Computed values

Compound & Symmetry & Case & Theory & Remark & Ionization potential [eV] \\
\hline
GeSnSTe & Amm2 & sheet, 1 layer & rev-vdW-DF2 & doubtful & 4.50 \\